DFT results

thermal atomic layer deposition of Rh on Rh(111) using [RhCl(PF3)2]2, O3 and H2, pulsed in that order, doses: 10 Pa for 2 s then 100 Pa for 10 s then 100 Pa for 10 s, with 5 s purges by a mean-field microkinetic model on rev-vdW-DF2 (worse than guessing on published processes) (remark: this model missed its lab check; by-products leave only because the model's crowding weakens their binding; self-limited growth) -> net per-cycle Rh growth at 200 °C 4.4 atoms/nm², net per-cycle Rh growth at 300 °C 7.6 atoms/nm², net per-cycle Rh growth at 400 °C 8.2 atoms/nm²
the reaction CF2C(O)CHC(CF2)O* → CF2C(O)CHC(CF)O* + F* on Cu(111) by RPBE//rev-vdW-DF2 -> ETS − EIS, with the adsorbed reactant as initial state 1.06 eV
amorphous 1:3:6 indium-gallium-zinc oxide, Ga atom (neighbours O at 1.83, 1.88 and 1.94 Å; H at 1.57 Å; nearest metal Zn at 3.04 Å; 1.57 Å from the defect) at an O vacancy holding one H (charge -1; as H on metal; the missing O was bonded to 1 Ga and 3 Zn; nearest metals Zn at 1.4 Å, Zn at 1.4 Å, Zn at 1.6 Å, Zn at 3.4 Å and Zn at 3.4 Å) by r2SCAN meta-GGA (remark: such values missed their lab check; a learned potential made the glass; metals trap two of the electrons, and in HSE06 such forms are almost never as stable as charge +1) -> nuclear quadrupole coupling constant C_Q of ⁷¹Ga 23.9 MHz, asymmetry parameter η of the electric field gradient tensor 0.64
gas-phase reaction Sc(MeCp)3 → Sc(MeCp)2 + MeCp by a collision-limit estimate on PBE0-D3(BJ) (remark: not checked against measurements) -> upper bound on log10(k∞/s⁻¹) at 200 °C -9.8, upper bound on log10(k∞/s⁻¹) at 300 °C -4.4, upper bound on log10(k∞/s⁻¹) at 400 °C -0.6
MgO (Fm-3m), O knock-on, 184-atom simulation box at 0 K, one trajectory at recoil energy 42.8 eV, 6 bonded Mg neighbours, knock-on along [0.2 -0.44 1] at 26° to the direction towards one of them, Mg atom 4.6 Å forward along the recoil axis and 0.8 Å off it by r²SCAN molecular dynamics -> kinetic energy of the primary knock-on atom at 2.48 fs 40.26 eV, kinetic energy of the primary knock-on atom at 3.98 fs 34.29 eV, kinetic energy of the primary knock-on atom at 5.54 fs 24.64 eV, kinetic energy of the primary knock-on atom at 8.63 fs 18.59 eV, kinetic energy of the primary knock-on atom at 12.36 fs 16.75 eV, kinetic energy of the primary knock-on atom at 18.88 fs 7.84 eV
chlorine-terminated silicon (111) with one chlorine atom on every surface atom, band of the Si-Cl stretch of Cl bonded to Si (mixed with the motion of the slab's own bonds; one mode per cell), 1.2 nm² supercell by r²SCAN+rVV10 (remark: not checked against measurements; this method's intensities are noisy on Si and Ge, and weak ones by twofold or more) -> IR intensity per cell with the field normal to the surface 79 km/mol
borophosphosilicate glass with three B and two P to 14 Si (modelled as Si28B6P4O75), one Ar atom, at one cell's lowest site, centred 3.01 Å from the nearest atom of the undisturbed glass, closest contact Ar to O 3.09 Å by rev-vdW-DF2 on r²SCAN+rVV10 geometries (remark: not checked against measurements; the glass is a bond-switching model) -> dissolution energy (referenced to the free gas, negative if favorable) -0.18 eV
TaF3* + NH2* formation from Ta(NH2)F3* on the (10-11) plane of ε-TaN with a terminating N layer by optB88-vdW//rev-vdW-DF2 (remark: this method puts whole depositions too far uphill) -> reaction energy at infinite separation of the adsorbed species -0.28 eV
H abstraction from adsorbed cyclo[CH(CH2CH3)CH2CH2CH2CH2] giving adsorbed cyclo[C(CH2CH3)CH2CH2CH2CH2] and adsorbed H on Ni-terminated δ-Ni2Si(100) (b < a < c setting) by harmonic transition-state theory on RPBE//rev-vdW-DF2 (remark: the reactant is unbound in this method, so this means little) -> lg(k_fwd/s⁻¹) at 200 °C 0.0, lg(k_fwd/s⁻¹) at 300 °C 2.1, lg(k_fwd/s⁻¹) at 400 °C 3.6
reaction Mo(acac)* + H* → Mo* + Hacac* on Mo(110), Hacac: acetylacetone (enol), acac: acetylacetonate by RPBE//rev-vdW-DF2 (remark: the barrier may be far too high, as the path may not begin at the reactant's lowest pose; only an estimate, as no saddle converged) -> activation barrier with respect to the separately adsorbed reactants 1.59 eV
H⁻ + SnF⁺ ion-pair channel of gas-phase SnHF under electron impact by B2GP-PLYP-D3(BJ)//ωB97X-D3(BJ) (remark: not checked against measurements) -> thermochemical threshold Eth(0 K) 9.16 eV
CH2NH* on Co/Si-terminated CoSi2(110) by detailed balance with unit sticking on rev-vdW-DF2 (remark: this method missed its lab check on binding energies) -> log10(k_des/s⁻¹) at 200 °C -2.6, log10(k_des/s⁻¹) at 300 °C 0.9, log10(k_des/s⁻¹) at 400 °C 3.3
AlNb3 (Pm-3n), point defect Va(Nb) by LAK + defect scattering theory (remark: not checked against measurements; the lattice has imaginary phonons in one or more functionals; may not be converged with the cell's size) -> dρ_0/dc (c → 0) 21.9 μΩ cm per at.%
monoclinic HfO2, point defect P(O), O site with 4 Hf ligands, mean bond length 2.20 Å, net spin moment 0 μB when the charge is +5 and 1 μB when it is +4, metastable geometry at charge +5 by HSE06 hybrid DFT (remark: it has rearranged away from the named sites; one charge is never the lowest (negative U); an unsure charge correction; such energies were too low in their lab check) -> vertical photoluminescence energy for electron capture at charge +5 1.13 eV, vertical optical ionization energy, electron to the conduction band, initial charge state +4 5.61 eV
antimony-doped Hf0.5Zr0.5O2 in the polar Pca2_1 phase, Sb on 12.5% of cation sites with compensating V_O on 3.12% of O sites, zero stress, single Hf14Zr14Sb4O62 SQS, homogeneous polarization switching via Pbcm, O ions crossing the cation planes by HSE06 on r²SCAN+rVV10 geometries -> theoretical VBM–CBM gap (at the transition state) 3.36 eV
gaseous TaBr5, name: tantalum pentabromide by CCSD(T)//ωB97X-D3(BJ) (remark: not checked against measurements) -> vertical IP 10.04 eV, adiabatic ionization energy (AIE) including structural rearrangement of the cation 9.31 eV, vertical first electron affinity 2.56 eV, electron affinity E(optimized neutral) − E(optimized anion) 2.83 eV, first VDE of the corresponding monoanion 2.90 eV
bixbyite In2O3 (Ia-3), point defect Zr(In), In site with C2 symmetry, charge state +1, free-carrier scattering neglected, defect concentration 1 × 10²⁰ cm⁻³ by HSE06 (partly with r²SCAN force constants) + T-matrix and Boltzmann transport (remark: the same calculation in r2SCAN missed its lab check on dopants that give free carriers; the defect's scattering is probably a little low) -> average phonon-defect scattering rate at 0.5 THz due to force-constant changes only 0.0025 ns⁻¹, average phonon-defect scattering rate at 1 THz due to force-constant changes only 0.046 ns⁻¹, average phonon-defect scattering rate at 1.5 THz due to force-constant changes only 0.27 ns⁻¹, average phonon-defect scattering rate at 2 THz due to force-constant changes only 1.0 ns⁻¹, average phonon-defect scattering rate at 3 THz due to force-constant changes only 9.8 ns⁻¹, average phonon-defect scattering rate at 4 THz due to force-constant changes only 15 ns⁻¹
monoclinic (P21/c) Hf0.5Zr0.5O2 with Zn on 6.25% of the cation sites and compensating vacancies on 3.12% of the O sites, stress-free, one quasi-random Hf15Zr15Zn2O62 cell by r2SCAN meta-GGA (remark: not checked against measurements) -> average high-frequency dielectric constant ε∞ 4.61
[Sc(NH3)(H2O)7]³⁺ in aqueous solution, square antiprism, S = 0 by B3LYP-D4/C-PCM with no outer waters -> d(O–H) of the most positively charged hydrogen 0.971 Å, ZPE correction 560.6 kJ mol⁻¹, Sc coordination number 8
amorphous Ga-Zn mixed oxide with a molar Ga-to-Zn ratio of 5:1, O atom (bonded to 3 Ga; 2.71 Å from the defect) at an O vacancy holding two H (charge +2; as one H on metal and a hydroxyl; the missing O was bonded to 3 Ga; nearest metals Ga at 1.8 Å, Ga at 1.9 Å, Ga at 2.2 Å, Ga at 3.4 Å and Ga at 3.7 Å) by r2SCAN meta-GGA (remark: not checked against measurements; a learned potential made the glass; without the cell's charged background, about 0.2 eV higher per unit of positive charge; with the core hole its sign may differ) -> initial-state oxygen 1s core-electron binding energy minus its mean value in the film without defects 0.89 eV, O 1s binding energy shift in the initial-state approximation, relative to the same atom without the defect 0.47 eV
alpha-Al2O3 (R-3c), point defect C(O), charge 0, spin 1, about C2 symmetry, nucleus: O with 4 Al at 1.85 to 1.98 Å, 2.8 Å from the atom with the most spin, mean of 2 alike by DD-PBE0 on HSE06 geometries -> isotropic ¹⁷O hyperfine constant A_iso -7.35 MHz, anisotropic ¹⁷O hyperfine coupling constant b (A∥ = a + 2b) -2.85 MHz, CQ(¹⁷O) 2.40 MHz, atomic spin population (Voronoi partitioning) 0.032 electrons
monoclinic HfO2(010) between Mo(110) electrodes, mean line of the regular O atoms 3 to 5.5 Å from the metal in the monoclinic HfO2(010) in a stack by LAK ΔSCF on r²SCAN geometries (remark: one small model of the interface; the oxide's binding energies are probably too high) -> O 1s XPS peak position in binding energy (EF = 0, calibrated to one measured peak) 531.06 eV
the second intermediate in the aqueous cleavage of the Si-O bond of Si(OH)3-OSi(OH)3 (a cluster model of SiO2) by HF2⁻, 3 further explicit waters, etchant at 1 mol/L, associative path; at this point: adduct by ωB97M-V/SMD//B3LYP-D4 -> bond order (Wiberg) of the Si–O linkage to the departing fragment 0.36, IAO atomic charge at the Si centre 1.93 e, net atomic charge of the leaving O from IAO population analysis -0.88 e, bond order (Wiberg) of the new Si–F linkage 0.52
cubic InP (F-43m), point defect Ta(In), neutral defect with 2 unpaired electrons by r2SCAN meta-GGA -> diagonal element of the isotropic on-site force-constant matrix of Ta 15.6 eV/Å²
Ge-doped tetragonal ZrO2 (P42/nmc) with 3.12% of the cation sites substituted, zero external stress, random alloy modelled by one Zr31GeO64 SQS by r2SCAN meta-GGA (remark: not checked against measurements) -> smallest of the three pseudocubic lattice parameters 5.087 Å, middle pseudocubic lattice parameter 5.087 Å, longest pseudocubic axis 5.222 Å
HCl(ads) on clean Al(111), adsorbed without dissociation, 0.91/nm² by rev-vdW-DF2 (remark: the same calculation in r2SCAN+rVV10 missed its lab check; at best metastable, as a reacted form is lower in r2SCAN+rVV10) -> electronic adsorption energy ΔE_ads, exothermic negative -0.19 eV
gas-phase dissociation CH2NH2⁺ → CH2=NH + H⁺, parent molecule: aminomethyl radical by ωB97M-V//ωB97X-D3(BJ) (remark: not checked against measurements) -> energy of dissociation at 0 K 8.83 eV
the aqueous cleavage of the P-O bond of PO(OH)2-OPO(OH)2 (a cluster model of phosphosilicate glass) by water, 3 further explicit waters, in pure water, direct path with no adduct by ωB97M-V/C-PCM//B3LYP-D4 (remark: this method missed its lab check) -> Gibbs energy change ΔG for forming the prereaction complex from the separated reactants at 25 °C -32.4 kJ mol⁻¹, Gibbs free energy of the transition state (P–O formation, P–O cleavage and 3 H transfers) relative to the separated reactants at 25 °C 76.6 kJ mol⁻¹, ΔG(separated reactants → product complex) at 25 °C -62.8 kJ mol⁻¹
B2 RuAl (Pm-3m), vanadium (V, which isn't a vacancy) on Ru's site by DFT (PBEsol) (remark: not checked against measurements) -> ΔE^f (hydrostatic, ΔV/V0 = -1.5%) 40 meV, ΔE^f (hydrostatic, ΔV/V0 = +1.5%) -41 meV, strain-induced change in formation energy, (001) biaxial strain of -2% 28 meV, strain-induced change in formation energy, (001) biaxial strain of +2% -85 meV, strain-induced shift in formation energy, uniaxial stress along [100], ε = -1% 7 meV, strain-induced shift in formation energy, uniaxial stress along [100], ε = +1% -13 meV
zinc-blende Si0.5Ge0.5, P(Ge)–Va(Si) complex, an ordered alloy, charge -2, spin 1/2, about Cs symmetry, nucleus: Si with 4 Ge at 2.41 to 2.47 Å, 2.47 Å from the atom with the most spin, mean of 2 alike by DD-PBE0 on HSE06 geometries -> atomic spin population (Voronoi partitioning) 0.068 electrons
Cl⁻ + SiF3⁺ ion-pair channel of gas-phase SiF3Cl under electron impact by ωB97M-V//ωB97X-D3(BJ) (remark: not checked against measurements) -> thermochemical threshold Eth(0 K) 10.52 eV
W native oxide, modeled as a-WO3 with 4.1 OH/nm², reaction O-H* + HfCl4 → O-HfCl3* + HCl at a full inhibitor layer of bis(dimethylamino)dimethylsilane (bound by SiMe2(NMe2)2 + 2 H* → SiC4H13N* + C2H7N; 2.0 per nm²), less one molecule per cell,, 1.46 nm² surface unit cell by optB88-vdW//r²SCAN+rVV10 (remark: not checked against measurements; one patch of a glass that a learned potential made) -> reaction energy before product desorption, relative to the separated reactants -2.12 eV, ΔE, separated reactants → separated products -1.62 eV